Calculated properties

crystal, symmetry, system, theory, vacuum work function [eV]
Mn3Co, Fm-3m, "(110) surface, 4.0 Å film", hybrid DFT (HSE06), 3.65